Simulation summary

LAK on r²SCAN geometries gives a Ga atom (bonded to 4 O; to 5 O without the defect; 2.08 Å from the defect) at an O vacancy (charge +2; the missing O was bonded to 4 Ga; nearest metals Ga at 2.1 Å, Ga at 2.1 Å, Ga at 2.3 Å, Ga at 2.4 Å and Ga at 3.1 Å) in Ga$_2$O$_3$ (amorphous) (remark: such values missed their lab check; a learned potential made the glass) a C_Q (e²qQ/h) of ⁷¹Ga of -18.6 MHz.
HSE06 on r²SCAN geometries gives a Ga atom (bonded to 4 O at 1.80 to 1.93 Å) in amorphous In-Ga oxide (In:Ga = 1:5) (defect-free, quenched sample 8) (remark: such values missed their lab check; a learned potential made the glass) a C_Q (e²qQ/h) of ⁷¹Ga of -28.1 MHz.
HSE06 on r²SCAN geometries predicts that a Ga atom (bonded to 4 O; 3.37 Å from the defect) at interstitial H (charge +1; as a hydroxyl; nearest metals Zn at 2.4 Å, Zn at 2.4 Å, Zn at 2.6 Å, Ga at 2.7 Å and Zn at 2.7 Å) in Ga-Zn-O in the amorphous phase (Ga:Zn at. ratio 1:1) (remark: such values missed their lab check; a learned potential made the glass; includes a lasting rearrangement of the glass) has a C_Q (e²qQ/h) of ⁷¹Ga of -5.8 MHz.
LAK on r²SCAN geometries gives a Ga atom (bonded to 4 O; 2.92 Å from the defect) at an O vacancy holding one H (charge +1; as H on metal; the missing O was bonded to 3 Ga; nearest metals Ga at 1.7 Å, Ga at 2.3 Å, Ga at 2.5 Å, Ga at 2.9 Å and Ga at 3.3 Å) in Ga-Zn-O in the amorphous phase (Ga:Zn at. ratio 5:1) (remark: such values missed their lab check; a learned potential made the glass) a C_Q (e²qQ/h) of ⁷¹Ga of 25.6 MHz.
HSE06 on r²SCAN geometries predicts that a Ga atom (bonded to 5 O; 3.61 Å from the defect) at an O vacancy (charge 0; the missing O was bonded to 1 In and 3 Ga; nearest metals Ga at 1.4 Å, In at 2.0 Å, Ga at 2.3 Å, Ga at 2.6 Å and Ga at 3.5 Å) in amorphous phase of In-Ga-Zn-O with 1:2:1 cation stoichiometry (remark: such values missed their lab check; a learned potential made the glass) has a C_Q (e²qQ/h) of ⁷¹Ga of 7.2 MHz.
HSE06 on r²SCAN geometries predicts that a Ga atom (bonded to 4 O; to 5 O without the defect; 3.26 Å from the defect) at interstitial H (charge +1; as a hydroxyl; nearest metals Zn at 2.3 Å, Zn at 2.5 Å, In at 2.6 Å, In at 2.8 Å and In at 2.8 Å) in amorphous In-Ga-Zn oxide (In:Ga:Zn = 3:1:1) (remark: such values missed their lab check; a learned potential made the glass; includes a lasting rearrangement of the glass) has a C_Q (e²qQ/h) of ⁷¹Ga of -13.8 MHz.
LAK on r²SCAN geometries gives a Ga atom (bonded to 4 O; 3.48 Å from the defect) at interstitial H (charge -1; as H on metal; nearest metals Zn at 1.7 Å, Zn at 1.8 Å, Zn at 1.9 Å, Ga at 3.5 Å and In at 3.5 Å) in amorphous phase of In-Ga-Zn-O with 2:1:3 cation stoichiometry (remark: such values missed their lab check; a learned potential made the glass; usually not the lowest form at this charge; includes a lasting rearrangement of the glass) a C_Q (e²qQ/h) of ⁷¹Ga of 15.5 MHz.
r²SCAN predicts that a Ga atom (bonded to 5 O; 3.34 Å from the defect) at an O vacancy holding one H (charge -1; as H on metal; the missing O was bonded to 1 In and 3 Ga; nearest metals Ga at 1.7 Å, Ga at 1.9 Å, Ga at 2.2 Å, In at 2.5 Å and Ga at 3.4 Å) in In-Ga-O in the amorphous phase (In:Ga at. ratio 1:2) (remark: such values missed their lab check; a learned potential made the glass; it may ionize in a larger cell; metals trap two of the electrons, and in HSE06 such forms are almost never as stable as charge +1) has a C_Q (e²qQ/h) of ⁷¹Ga of 14.5 MHz and an EFG asymmetry parameter η of 0.62.
HSE06 on r²SCAN geometries gives a Ga atom (bonded to 4 O; 3.89 Å from the defect) at an O vacancy (charge +2; the missing O was bonded to 3 In; nearest metals In at 2.4 Å, In at 2.6 Å, In at 2.8 Å, In at 2.8 Å and Ga at 2.9 Å) in In-Ga-O in the amorphous phase (In:Ga at. ratio 3:1) (remark: such values missed their lab check; a learned potential made the glass) a C_Q (e²qQ/h) of ⁷¹Ga of 14.5 MHz.
HSE06 on r²SCAN geometries predicts that a Ga atom (bonded to 4 O; 3.74 Å from the defect) at an O vacancy with one H 2.7 Å away (charge -1; as H on metal; the missing O was bonded to 1 In and 3 Zn; the metals nearest to the vacant site are In at 1.4 Å, Zn at 2.2 Å, Zn at 2.4 Å, Zn at 3.0 Å and In at 3.2 Å) in InGaZnO$_4$ (amorphous) (remark: such values missed their lab check; a learned potential made the glass; metals trap two of the electrons, and in HSE06 such forms are almost never as stable as charge +1; includes a lasting rearrangement of the glass) has a C_Q (e²qQ/h) of ⁷¹Ga of -22.4 MHz.
HSE06 on r²SCAN geometries gives a Ga atom (with a share of the trapped electrons; neighbours O at 1.87, 1.90 and 1.94 Å; nearest metal Ga at 2.66 Å; 1.6 Å from the defect) at an O vacancy (charge 0; the missing O was bonded to 2 Ga and 1 Zn; nearest metals Ga at 1.5 Å, Ga at 1.6 Å, Zn at 1.9 Å, Ga at 3.5 Å and Zn at 3.5 Å) in amorphous phase of In-Ga-Zn-O with 1:3:2 cation stoichiometry (remark: such values missed their lab check; a learned potential made the glass; the sign means little, as η is near 1) a C_Q (e²qQ/h) of ⁷¹Ga of 14.0 MHz and an EFG asymmetry parameter η of 0.90.
LAK on r²SCAN geometries gives a Ga atom (with a share of the trapped electrons; neighbours O at 1.80, 1.85 and 1.86 Å; nearest metal In at 2.63 Å; 3.66 Å from the defect) at interstitial H (charge -1; as a hydroxyl; nearest metals In at 2.6 Å, In at 2.6 Å, In at 2.6 Å, Ga at 2.8 Å and In at 2.9 Å) in In-Ga-O in the amorphous phase (In:Ga at. ratio 2:1) (remark: such values missed their lab check; a learned potential made the glass; it may ionize in a larger cell; metals trap two of the electrons, and in HSE06 such forms are almost never as stable as charge +1) a C_Q (e²qQ/h) of ⁷¹Ga of 32.6 MHz and an EFG asymmetry parameter η of 0.29.